Calculated properties

- monoclinic In3GaS4Te2 in #8: r²SCAN theoretical Eg 2.05 eV
- tetragonal HfW3 in #123, in the unit cell of HfNb3: r²SCAN theoretical Eg 0.00 eV
- trigonal Sc5FePo6 in #162: HSE06 (remark: not the ground state) theoretical Eg 0.00 eV
- β-Al2TiO5 in #63, -1.2% strain applied along the [010] axis: B1WC theoretical Eg 4.53 eV